DFT results

1. Au3TaSe4 (P-43m): r²SCAN+rVV10 atomic volume 27.2 Å^3/atom
2. Li2PmNpO6 (R-3): r2SCAN meta-GGA energy of the next conduction band above the lowest one 0.82 eV, mh* 3.3 m_0, density of states effective mass of holes 12 m_0, effective density of states in the valence band at 300 K 1e+21 cm⁻³, VB1–VB2 splitting 0.01 eV
3. Nb4ZnC2Sb (P-6m2): r2SCAN meta-GGA ρλ product along the least favorable axis 23.5 ×10⁻¹⁶ Ω m²
4. C24H37AuCl4O10 (P-1): r²SCAN+rVV10 heat of formation -0.36 eV per atom
5. BaUNi2As2 (P-3m1): r2SCAN meta-GGA net spin moment 0.34 μB/atom
6. ScMgSb (P4/nmm): r2SCAN meta-GGA avg. Bader charge (Sc) 1.21 e, avg. Bader charge (Mg) 1.16 e, avg. Bader charge (Sb) -2.36 e
7. Sr2VO4Cl (Pbcm): r2SCAN meta-GGA effective electron mass in the b direction 3.8 m_0, electron effective mass along [001] 5.9 m_0, electron effective mass along a 31 m_0
8. ordered CuGaTe1.5Se0.5 (C2): r²SCAN+rVV10 absolute value of the nuclear quadrupole coupling constant of gallium 2.80 MHz, highest Ga NQR frequency 1.57 MHz, electric field gradient Vzz at Se -16.2 ×10²¹ V/m², EFG asymmetry parameter η at the Se site 0.80
9. C30H24CdN4O8 (P-1): r²SCAN+rVV10 second-order elastic constant C44 11.1 GPa, second-order elastic constant C55 19.0 GPa, second-order elastic constant C66 10.8 GPa, second-order elastic constant C14 2.2 GPa, second-order elastic constant C15 9.6 GPa, second-order elastic constant C16 -12.2 GPa
10. Mg4Rh2PdAg (R-3m): r2SCAN meta-GGA heat of formation -0.50 eV per atom
11. Sc2Rh5Ge (Pbam): r2SCAN meta-GGA N_3d(EF) of Sc in states/(eV·Sc atom) 0.21, N_4d(EF) of Rh in states/(eV·Rh atom) 0.66, N_4s(EF) of Ge in states/(eV·Ge atom) 0.018, N_4p(EF) of Ge in states/(eV·Ge atom) 0.26
12. BaBiO2(NO3) (Cm): r2SCAN meta-GGA VB1–VB2 splitting 0.43 eV
13. Rb3Ho(BO3)2 (P-3m1): r2SCAN meta-GGA effective mass of conduction electrons within the a–b plane 0.66 m_0, electron effective mass along [001] 0.42 m_0
14. La2Pd4AgSn3 (P-4m2): r2SCAN meta-GGA unscreened free-electron (Drude) plasma energy 4.09 eV, minimum unscreened plasma energy over polarizations 3.24 eV, lowest plasmon frequency 11.08 eV, negative of the ratio of the real to the imaginary part of the permittivity at 633 nm 0.26, solar absorptance at zero transmittance 42 %, visible light transmittance of a 10 nm film 39 %
15. BaCu2O3 (Cmmm): HSE06 hybrid DFT calculated band gap Eg 2.88 eV
16. ScRhPtSn (I-4m2): HSE06 hybrid DFT calculated band gap Eg 0.00 eV
17. Ag2HP3O9 (P-1): r2SCAN meta-GGA 4d-projected electron count per Ag site in the occupied bands 9.9, VBM-referenced center of mass of the occupied Ag 4d partial DOS -1.20 eV, 1s-projected electron count per H site in the occupied bands 0.4, VBM-referenced center of mass of the occupied H 1s partial DOS -8.81 eV, 3p-projected electron count per P site in the occupied bands 1.1, VBM-referenced center of mass of the occupied P 3p partial DOS -6.80 eV
18. LaZn6 (Pnma): r2SCAN meta-GGA DOS at the Fermi level 0.38 per eV per atom
19. NaCa3OsO6 (R-3c): r2SCAN meta-GGA electron band mass 6.60 m_0
20. SrZn12 (I4/mmm): r2SCAN meta-GGA volume-normalized absorption cross section of a small nanosphere in water (400–700 nm) 7.8 μm²/μm³, volume-normalized absorption cross section of a small nanosphere in water (700–1350 nm) 2.7 μm²/μm³
21. YPdCuGe2 (I-4m2): r2SCAN meta-GGA average Bader volume of Y 15.9 Å³, average Bader volume of Pd 19.4 Å³, average Bader volume of Cu 14.0 Å³, average Bader volume of Ge 19.0 Å³
22. LaY2Ga (P4/mmm): r2SCAN meta-GGA net spin moment 0.00 μB/atom
23. Ag3Zn2Al3 (P-1): r2SCAN meta-GGA real dielectric function ε1(633 nm) -24, optical dielectric constant (imaginary part, 633 nm) 19
24. half-Heusler TaIrGe: r2SCAN meta-GGA heat of formation -0.70 eV per atom